Simulation summary

Formula & Space group & Case & Theory & Remark & Result \\
\hline
scission of surface-bound NH$_2$NH into surface-bound NH$_2$ and NH on Ru(0001) & - & - & optB88-vdW//rev-vdW-DF2 & the same calculation in rev-vdW-DF2 missed its lab check & activation barrier relative to the adsorbed reactant 0.54 eV \\
freestanding (100)-oriented tetragonal Hf$_{0.5}$Zr$_{0.5}$O$_2$ (P42/nmc) thin film with a thickness of 8 cation layers & - & indices defined for lattice constants 3.6, 3.6, 5.2 Å, hafnium and zirconium occupying alternate planes, double-sided adsorption with 1 H$_2$O per side in a 37 Å² cell & one-shot HSE06 on r2SCAN+rVV10 orbitals and geometries & the same calculation in r2SCAN+rVV10 missed its lab check; it may have no barrier to the lower form; rough, as the bare film leaves this phase; only metastable & binding energy per adsorbed H$_2$O relative to the pristine film (negative for favorable binding) -1.286 eV \\
4H-SiC & P6$_3$mc, No. 186 & point defect Ga$_\text{C}$, polytype 4H, site C_h, q = -1, N$_{def}$ = 1E20 cm^-3, carrier scattering excluded, direction-averaged & PBEsol (partly with r2SCAN force constants) + T-matrix and Boltzmann transport & the same calculation in r2SCAN missed its lab check on dopants that give free carriers; the defect's scattering is probably a little low & lattice thermal conductivity reduction at room temperature 62 %; additional thermal resistivity at room temperature 3.9 m K/kW \\
the gas-phase dissociative electron attachment e⁻ + TaCl5(PH3) → TaCl4(PH3) + Cl⁻ & - & - & B2GP-PLYP-D3(BJ)//ωB97X-D3(BJ) & not checked against measurements & thermochemical threshold E$_{th}$(0 K) 0.25 eV \\
F atom elimination from MnO$_2$F upon gas-phase electron capture to leave the MnO$_2$⁻ anion & - & - & CCSD(T)//ωB97X-D3(BJ) & not checked against measurements; some of this molecule's thresholds have a large triples correction; a ground state's spin is unsure; spin-contaminated & thermochemical threshold E$_{th}$(0 K) 2.35 eV \\
β-Si$_3$N$_4$(0001) with NH$_2$ at 6.0 × 10¹⁴ cm⁻² and NH at 6.0 × 10¹⁴ cm⁻² & - & reaction N-H* + SiH3(NiPr2) → N-SiH2(NiPr2)* + H2 (first ligand exchange), slab area 1.50 nm² per cell & transition-state theory on HSE06-D3(BJ)//r2SCAN+rVV10 & r2SCAN+rVV10 missed its lab check on barriers; a higher saddle may lie on the way & log10 of the first-order rate constant in s⁻¹ for barrier crossing from the adsorbed state at 100 °C -5.3; log10 of the first-order rate constant in s⁻¹ for barrier crossing from the adsorbed state at 200 °C -1.6; log10 of the first-order rate constant in s⁻¹ for barrier crossing from the adsorbed state at 300 °C 0.7; log10 of the first-order rate constant in s⁻¹ for barrier crossing from the adsorbed state at 400 °C 2.4 \\
amorphous InGaZnO4 of low density (4.75 g/cm³) & - & Ga atom (neighbours O at 1.85, 1.90, 2.03 and 2.18 Å; H at 1.55 Å; nearest metal In at 2.87 Å; 1.55 Å from the defect) at interstitial H (charge -1; as H on metal; nearest metals Ga at 1.6 Å, In at 2.6 Å, Zn at 2.7 Å, In at 3.4 Å and Ga at 3.6 Å) & HSE06 on r2SCAN geometries & such values missed their lab check; a learned potential made the glass; usually not the lowest form at this charge & gallium-71 quadrupolar coupling C_Q -36.5 MHz; quadrupolar asymmetry parameter η$_Q$ 0.24 \\
polar orthorhombic (Pca21) HfO2 with Gd on 12.5% of the cation sites and Nb on 12.5% of the cation sites & - & stress-free, one quasi-random Hf24Gd4Nb4O64 cell, uniform polarization reversal with the polar and spacer layers swapping roles & r2SCAN+rVV10 & not checked against measurements & energy barrier for polarization reversal 43.0 meV per formula unit; ΔE(reversed − initial), same dopant site occupancy -8.4 meV per formula unit; half of the polarisation reversal 2P_s along the c-axis 52.6 μC cm⁻² \\
H loss from adsorbed NH$_3$ to give NH$_2$* and H* on Mo(110) after preadsorption of 1.7 C5H5 per nm² & - & cell cross-section 1.75 nm^2 & harmonic transition-state theory on rev-vdW-DF2 & this method missed its lab check on clean surfaces' barriers; any barrier to entering the layer is left out & log10 of the probability of reaction per impinging gas molecule at 300 °C, provided the layer does not block it -0.9 \\
Si_Ru defect in an MIM stack of amorphous SiO$_2$ between Ru(0001) electrodes with an excess of 1.1 O/nm² & - & interface 1, electrode-side interfacial plane, coordination 1 O + 9 Ru, 10.5×10^13 cm^-2 & HSE06 & one site in one model; run without spin; a hybrid's energy for a metal is a doubtful reference; not checked against measurements & ΔE$_f$ at E$_F$ = E$_F$(electrode), w.r.t. Si and hcp-Ru -1.60 eV \\
AlN (wurtzite), Ca content 12.5% and Si content 12.5% of cation sites & - & fully relaxed, single Al$_{36}$Ca$_6$Si$_6$N$_{48}$ SQS, single domain & HSE06 & the same calculation in r2SCAN+rVV10 missed its lab check & piezo coefficient d33 6.2 pm/V; piezo coefficient d31 -2.6 pm/V; piezo coefficient d15 -3.6 pm/V; effective thin-film piezoelectric constant d33,f, clamped in plane, along c 4.45 pm/V \\
uncharged 180° domain wall in an NbOI2-type monolayer of NbOI2 & - & at +2% strain along the metal-oxygen chain axis with the other axis held, started between two pairs of chains, two walls per 2 cells & PBEsol & not checked against measurements; the wall may be at a saddle, and functionals differ widely & DW energy E$_{DW}$ (negative if the striped state is preferred) 0.07 meV/Å; max. polar off-centering between DWs divided by the monodomain value 0.99 \\
gaseous SnF4 & - & name: tin tetrafluoride & ωB97X-D3(BJ) & - & distance from the tin centre to a ligand fluorine atom 1.878 Å; smallest ∠(F–Sn–F) 109 degrees; θ$_{max}$(F–Sn–F) 110 degrees \\
amorphous Ga2O3 & - & O atom (of a hydroxyl; neighbours Ga at 2.00 Å (which has 6 O), Ga at 2.00 Å (5 O), Ga at 2.32 Å (5 O); H at 1.006 Å; 1.01 Å from the defect) at interstitial H (charge +1; as a hydroxyl; nearest metals Ga at 2.4 Å, Ga at 2.5 Å, Ga at 2.6 Å, Ga at 2.6 Å and Ga at 2.7 Å) & r2SCAN with a full core hole & such values missed their lab check; a learned potential made the glass & shift in the O K-edge absorption threshold with respect to the same atom without the defect 0.93 eV; O K-edge NEXAFS centroid shift referenced to the same atom without the defect 0.60 eV \\
an isolated pair of neutral Be and Cr atoms & - & lowest electronic state found & scalar-relativistic r2SCAN & - & E(HOMO) at a distance of 2.2 Å -4.25 eV \\
pair of neutral Mg and Cd atoms in vacuum & - & lowest electronic state found, head-on collision, vs. center-of-mass energy & scalar-relativistic r2SCAN & not checked against measurements & distance of closest approach at 1000 eV 0.517 Å; distance of closest approach at 3000 eV 0.3469 Å \\
densified form of amorphous SiO$_2$ & - & reaction Si-O + HF → Si-F + H-O of one molecule with one Si-O bond, transition state for attack on a representative 1.63 Å Si–O bond, attacked Si coordinated by 4 O, leaving O by 2 Si at 131° to that bond & r2SCAN+rVV10 & the glass is a bond-switching model; the highest of 2 saddles & magnitude of the imaginary frequency with all other glass atoms fixed 476 cm^-1; interatomic distance from the attacked Si center to the leaving-group O 1.75 Å; distance between the attacked Si and the F of the molecule 1.96 Å; d(F_molecule–H_transferred) 1.23 Å; interatomic distance between the departing O and the migrating H 1.14 Å \\
bare Si(100), with buckled dimers (p(2×2)) & - & surface Si atom (bonded to 3 Si, and to C of the adsorbate; 0.3 Å below the adsorbate-free surface's top heavy atom) beside reacted BMe3 (split into C2H6B (on Si) and CH3 (on Si)), coverage 0.85 per nm² & PBEsol ΔSCF on r2SCAN+rVV10 geometries & its lab check passed, but had no case like this; other products may be lower & Si 2p3/2 XPS peak position on a binding-energy scale zeroed at the adsorbate-free surface's vacuum level and calibrated with one measured line 104.44 eV; binding energy offset of the silicon 2p3/2 photoemission peak from the substrate's own peak 0.10 eV \\
loss of H from cyclo[CH$_2$CHCHCHCHCH](a) to yield C$_6$H$_6$(a) + H(a) on Rh(111) & - & - & r2SCAN+rVV10//rev-vdW-DF2 & the same calculation in rev-vdW-DF2 missed its lab check; the slab's lower magnetic state isn't used & activation barrier relative to the adsorbed reactant 0.33 eV \\
Al$_2$O$_3$ (amorphous, 7.2 surface OH per nm²) & - & Cl atom (bonded to Si; Cl-Si 2.36 Å; one of 2 alike) of intact adsorbed SiMeCl3, coverage 0.90 × 10¹⁴ cm⁻² & r2SCAN ΔSCF on r2SCAN+rVV10 geometries & its lab check passed, but had no case like this; one small patch, and a learned potential made the glass; the surface is metastable, as it has a lower form; at best metastable, as a reacted form is lower; a bond of the surface opens & Cl 2p3/2 XPS peak position on a binding-energy scale zeroed at the adsorbate-free surface's vacuum level and calibrated with one measured line 203.15 eV \\
aqueous cleavage of the Si-O bond of Si(OH)2-O in the ring Si(OH)2O(Si(OH)2O) (a cluster model of strained SiO2) by water (helped by H3PO4) & - & associative pathway, 3 additional explicit waters, etchant concentration 1 mol/L & ωB97M-V/C-PCM//B3LYP-D4 & this method missed its lab check; the change with temperature is unreliable & log10 k (Eyring, per bond, k in s⁻¹, 80 °C, 1 M etchant) 5.4; log10 k (Eyring, per bond, k in s⁻¹, 160 °C, 1 M etchant) 4.5 \\
a free-standing (111) film of 5 cation layers cut from polar orthorhombic (Pca21) ZrO2 & - & polar axis c, at -1.5% biaxial strain, bare & LDA on r2SCAN+rVV10 geometries & not checked against measurements & energy of the corresponding bulk at the same strain with respect to unstrained monoclinic (P21/c) bulk 34.3 meV per cation; vacuum-level shift on going from the negatively to the positively polarised face -1.81 eV \\
perovskite BaTiO$_3$ supercell of 8 formula units with 1 Ti vacancy and 2 O vacancies & - & most stable configuration found, fully relaxed, monoclinic Cm, pseudocubic a ≤ b ≤ c & PBEsol & not checked against measurements; includes local shifts around the defects & polar displacement parallel to a averaged over titanium sites 0.052 Å; mean Ti polar displacement ⟨u$_b$⟩ 0.052 Å; average polar displacement of Ti along c 0.091 Å \\
reaction cyclo[C(CH2CH3)CH2CH2CHCH]* → EtCpH* + H* on Ir(111) & - & EtCpH: 1-ethylcyclopentadiene & harmonic transition-state theory on RPBE//rev-vdW-DF2 & - & log₁₀ of the forward rate constant k$_f$ (s⁻¹) at 200 °C 9.2; log₁₀ of the forward rate constant k$_f$ (s⁻¹) at 300 °C 9.8; log₁₀ of the forward rate constant k$_f$ (s⁻¹) at 400 °C 10.3; 300 °C reverse rate constant per site at unit coverages, log10(k/s⁻¹) 6.0 \\
bare W(110) & - & reaction HexSH → C6H13S* + H* (by S-H scission; HexSH = hexanethiol), 1.13 nm² cell, gas at 10 Pa & transition-state theory on r2SCAN+rVV10 & this method missed its lab check on sticking probabilities; an upper limit; no saddle was found & log10 of the site-normalised net rate (s⁻¹) at 150 °C, parallel reactions not considered 4.4; log10 of the site-normalised net rate (s⁻¹) at 250 °C, parallel reactions not considered 4.3; log10 of the site-normalised net rate (s⁻¹) at 350 °C, parallel reactions not considered 4.3; log10 of the site-normalised net rate (s⁻¹) at 450 °C, parallel reactions not considered 4.3 \\
aqueous equilibrium [MoO3(OH)]⁻ + H3PO4 + H2O ⇌ [MoO2(HPO4)(OH)(H2O)2]⁻ & - & ligand, in any protonation state: phosphate & r2SCAN-D4/SMD//B3LYP-D4 with 12 explicit outer waters & not checked against measurements, and ωB97M-V/SMD's mean absolute error on binding constants is 1.8 log units & log10 equilibrium constant (25 °C) -1.0 \\
MoSi$_2$ & I4/mmm, No. 139 & C11b phase, pure shear stress on the (001) plane in the [110] direction & r²SCAN & - & lowest phonon frequency at 21% shear strain (small-supercell wavevectors, translational modes excluded, negative if imaginary) 2.89 THz \\
SiH$_2$Br$_2$/C54-TiSi$_2$(111) (Si-terminated) & - & - & rev-vdW-DF2 & this method missed its lab check on binding energies; some starts fell apart, so it may be short-lived & harmonic Gibbs free energy of adsorption at 10 Pa and 200 °C 0.64 eV; harmonic Gibbs free energy of adsorption at 10 Pa and 300 °C 0.89 eV; harmonic Gibbs free energy of adsorption at 10 Pa and 400 °C 1.14 eV \\
non-crystalline SrTiO$_3$ & - & reaction Sr-O + H2O → Sr-OH + H-O of one molecule with one Sr-O bond, at one 2.41 Å bond picked for a low product, with the attacked Sr bonded to 7 O, and the leaving O to 1 Ti and 3 Sr at angles of 98°, 112° and 116° to the bond & rev-vdW-DF2 on r2SCAN+rVV10 geometries & the same calculation in r2SCAN+rVV10 missed its lab check on reaction energies; a learned potential made the glass; other bonds change too; the search is unsure in glasses with a metal; the attacked bond doesn't fully break & energy of reaction from the separated gas molecule and glass, negative when energetically favored -0.91 eV \\
RuSi(110)/TiN(111)/RuSi(110) sandwich with CsCl-type RuSi and 7 atomic planes of N-terminated rock-salt TiN & - & stack listed bottom to top, 7:11:7 surface unit cells, maximum strain 2.6%, twist between close-packed rows of successive crystals 17° then 17° & PBEsol & the same calculation in r2SCAN missed its lab check; an idealized interface & work of adhesion (between the lower RuSi and the TiN) 2.00 J/m²; work of adhesion between the TiN and the upper RuSi 1.93 J/m² \\
pyridine adsorbed on bare rutile SnO2(110) & - & coverage 0.78 per nm², intact & ωB97M-V//r2SCAN+rVV10 & depends on the slab's thickness & adsorbate binding energy E$_b$ (more negative = stronger binding) -2.14 eV \\
the reaction Mo(NH)F* → Mo(NH)* + F* on Mo/N-terminated β-Mo2N(001) & - & - & RPBE//rev-vdW-DF2 & this method puts whole depositions too far uphill; the program warned about an electronic state & reaction energy relative to isolated adsorbed species, without coadsorbate interactions 1.03 eV \\